## a-TiO2 with a surface OH coverage of 4.1 per nm², reaction O-H* + Hf(NMe2)4 → O-Hf(NMe2)3* + HNMe2 (Hf(NMe2)4 = tetrakis(dimethylamido)hafnium) at a full inhibitor layer of acetylacetone (enol) (bound by Hacac + OH* → C5H7O2* + H2O; 2.0 per nm²), less one molecule per cell,, 1.46 nm² cell, gas at 10 Pa
transition-state theory on rev-vdW-DF2//r2SCAN+rVV10 results
remark: not checked against measurements; one patch of a glass that a learned potential made; with estimated vibrations
Arrhenius activation energy of the reaction from the adsorbed state (250 °C): 0.61 eV
log10 of the rate constant of the reaction from the adsorbed state in s⁻¹ (250 °C): 7.2
log10 of the reverse rate constant in s⁻¹ (250 °C): 2.4
log10 of the reaction probability per collision (250 °C): -3.2

## cubic Al2Sc [Fd-3m], exchange of a host Sc atom with a neighboring Sc vacancy, 3.27 Å jump with fractional vector 0.25, 0.25, 0.25
RPBE results
remark: not checked against measurements
energy barrier: 0.83 eV

## the aqueous equilibrium [Ga(H2O)6]³⁺ + C3H6NO2⁻ ⇌ [Ga(C3H6NO2)(H2O)4]²⁺ + 2 H2O, ligand, in any protonation state: L-alaninate
ωB97M-V/C-PCM//B3LYP-D4 with no outer waters results
remark: the same calculation in ωB97M-V/SMD missed its lab check
log10 of the binding constant at 25 °C: 30.5

## hydrogenated amorphous silicon carbonitride (SiCN:H) with 39% H (modelled as Si36N22C28H54), one Ar atom, at one cell's lowest site, centred 2.94 Å from the nearest atom of the undisturbed glass, closest contact Ar to H 2.95 Å
rev-vdW-DF2 on r2SCAN+rVV10 geometries results
remark: not checked against measurements; the glass is a bond-switching model
solution energy (from the free gas, negative if bound): -0.27 eV

## a-Si3N4 with 4.3 NH2/nm² and 4.3 NH/nm², reaction N-H* + Hf(MeCp)2Me(OMe) → N-Hf(MeCp)2(OMe)* + CH4 (Hf(MeCp)2Me(OMe) = methoxo(methyl)bis(methylcyclopentadienyl)hafnium) at a full inhibitor layer of acetylacetone (enol) (bound by Hacac + NH2* → C5H7O2* + NH3; 3.4 per nm²), less one molecule per cell,, 1.16 nm² cell
optB88-vdW//r2SCAN+rVV10 results
remark: not checked against measurements; its edge-sharing tetrahedra may be unusually reactive; one patch of a glass that a learned potential made; the separated products may be too high; the slab has a lower form
reaction energy (from the separated reactants to the separated products): -0.39 eV

## the reaction CH3C(O)NCH* → CH3C(O)NC* + H* on Cu(111)
harmonic transition-state theory on RPBE//rev-vdW-DF2 results
log10 of the forward rate constant in s⁻¹ (200 °C): 8.8
log10 of the forward rate constant in s⁻¹ (300 °C): 9.7
log10 of the forward rate constant in s⁻¹ (400 °C): 10.4
log10 of the backward rate constant in s⁻¹ (300 °C, per site at unit coverages): 6.9

## aqueous conversion of [Sn(HPO4)(OH)4(H2O)]²⁻ (octahedral, singlet, ligand bound by 1 phosphoryl O, protonated at phosphoryl O) to [Sn(H2PO4)(OH)5]²⁻ (octahedral, singlet, ligand bound by 1 phosphoryl O, protonated at phosphoryl O ×2), balanced by liquid water; ligand, in any protonation state: phosphate
r2SCAN-D4/SMD//B3LYP-D4 with no outer waters results
remark: not checked against measurements
standard Gibbs energy change at 25 °C: -0.7 kJ/mol

## gaseous SnF2(NH2), name: amidodifluorotin
CCSD(T)//ωB97X-D3(BJ) results
remark: not checked against measurements
vertical ionization energy: 9.47 eV
vertical electron affinity: 2.66 eV
adiabatic electron affinity: 3.27 eV
anion vertical detachment energy: 3.88 eV

## gas-phase reaction Ti(CH3)2Cp2 → Ti(CH2)Cp2 + CH4
PBE0-D3(BJ) results
magnitude of the transition state's imaginary frequency: 1236 cm-1
C-H distance in the transition state (breaking bond): 1.578 Å
Ti-C distance in the transition state (breaking bond): 2.416 Å
C-H distance in the transition state (forming bond): 1.385 Å

## CH adsorbed on Si-terminated ZrSi2(021) (axes c < a < b)
rev-vdW-DF2 results
shortest bond from adsorbate C to surface Si: 1.88 Å
shortest bond from adsorbate C to surface Zr: 2.51 Å
C-H bond length within the adsorbate: 1.10 Å

## non-crystalline In–Ga–Zn oxide with [In]:[Ga]:[Zn] = 1:1:4, O atom (bonded to 1 In, 1 Ga and 2 Zn; 3.22 Å from the defect) at an O vacancy (charge 0; the missing O was bonded to 1 Ga and 2 Zn; nearest metals Ga at 1.5 Å, Zn at 1.7 Å, Zn at 1.7 Å, Zn at 3.4 Å and Zn at 3.4 Å)
r²SCAN results
remark: not checked against measurements; a learned potential made the glass; with the core hole its sign may differ
initial-state O 1s binding-energy shift (relative to its element's mean in the defect-free film): -0.23 eV
initial-state O 1s binding-energy shift (relative to the same atom without the defect): 0.10 eV

## halite-type AlN with lutetium replacing 8.33% of the host cations, stress-free, one quasi-random Al44Lu4N48 cell
GGA-PBEsol results
remark: the same calculation in HSE06 missed its lab check
calculated band gap (counting any defect levels): 3.0 eV

## gas-phase dissociation SiCl2(SMe)⁺ → SiCl(SMe)⁺ + Cl
ωB97M-V//ωB97X-D3(BJ) results
remark: not checked against measurements
dissociation energy at 0 K: 4.51 eV

## electron-induced loss of a singly charged iodine cation from gas-phase BaI2 leaving neutral BaI and 2 free electrons
ωB97M-V//ωB97X-D3(BJ) results
remark: not checked against measurements
thermochemical threshold energy at 0 K: 14.15 eV

## the reactant complex of the gas-phase reaction Si(CH3)3(OCH3) + SiH3OH → Si(CH3)3(OSiH3) + CH3OH, singlet; second reactant: a molecular model of a lone silanol, in its smallest model; surface modeled: silica
ωB97X-D3(BJ) results
H-O distance (bond that the reaction forms): 1.82 Å
H-O Mayer bond order (bond that the reaction forms): 0.05

## erbium-doped wurtzite GaN (16.7% of cation sites), stress-free, one quasi-random Ga40Er8N48 cell
LDA results
remark: not checked against measurements
lattice constant a: 3.250 Å
lattice constant c: 5.200 Å

## gas-phase ion-pair formation e⁻ + Ru(cod)(CO) → Ru(CO)⁻ + cod⁺ + e⁻, cod: 1,5-cyclooctadiene
ωB97M-V//ωB97X-D3(BJ) results
remark: not checked against measurements
thermochemical threshold energy at 0 K: 10.11 eV

## reaction Ti(CH3CH(CH2)CH3)CpCl2* → Ti(CH3C(CH2)CH3)CpCl2* + H* on Al-terminated Al3Ti(110)
rev-vdW-DF2 results
remark: this method missed its lab check; the barrier may be too low, as DFT didn't follow the whole path
activation barrier from the adsorbed reactant: 0.73 eV

## gas-phase reaction AsCl2 → AsCl + Cl
a collision-limit estimate on PBE0-D3(BJ) results
remark: not checked against measurements
log10 of an upper bound on the high-pressure rate constant in s⁻¹ (200 °C): -18.8
log10 of an upper bound on the high-pressure rate constant in s⁻¹ (300 °C): -12.8
log10 of an upper bound on the high-pressure rate constant in s⁻¹ (400 °C): -8.6

## melt-quenched amorphous InGaZnO4 (quench rate 270 K/ps), O atom (bonded to 1 In, 1 Ga and 2 Zn at 1.91 to 2.29 Å), defect-free, quenched sample 8
r²SCAN results
remark: such values missed their lab check; a learned potential made the glass
quadrupole coupling C_Q of ¹⁷O: -4.34 MHz
field-gradient asymmetry η: 0.67

## gas-phase dissociation Ta(NtBu)(NH2)⁻ → Ta(NtBu)⁻ + NH2
ωB97M-V//ωB97X-D3(BJ) results
remark: not checked against measurements
dissociation energy at 0 K: 4.48 eV

## GaN, substitutional zinc on the gallium site (Zn_{Ga}), charge -1, no free-carrier scattering, 1e20 defects/cm³, averaged over directions
HSE06 (partly with r2SCAN force constants) + T-matrix and Boltzmann transport results
remark: the same calculation in r2SCAN missed its lab check on dopants that give free carriers; the defect's scattering is probably a little low
reduction of the lattice thermal conductivity at 300 K: 20 %
added thermal resistivity at 300 K: 1.1 m K/kW

## bimolecular gas-phase exchange In(CH3)3 + SiH2I2 → In(CH3)2I + SiH2ICH3
transition-state theory with Eckart tunneling on CCSD(T)//ωB97X-D3(BJ) results
remark: not checked against measurements; its basis overbinds saddles with such heavy atoms, so the barrier is probably too low
log10 of the rate constant in cm³ molecule⁻¹ s⁻¹ (100 °C, high-pressure limit): -24.6
log10 of the rate constant in cm³ molecule⁻¹ s⁻¹ (200 °C, high-pressure limit): -22.7
log10 of the rate constant in cm³ molecule⁻¹ s⁻¹ (300 °C, high-pressure limit): -21.5
log10 of the rate constant in cm³ molecule⁻¹ s⁻¹ (400 °C, high-pressure limit): -20.6

## single W atom on suspended single-layer 1H-MoS2 with one V_S in the top face
r2SCAN+rVV10 results
remark: this method missed its lab check; a lower state that displaces an atom of the sheet isn't counted
binding energy (at its deepest site, against the free atom, positive if bound): 4.70 eV
energy relative to bulk W (at its deepest site): 3.66 eV
energy relative to an adatom on the pristine sheet (at its deepest site): -2.77 eV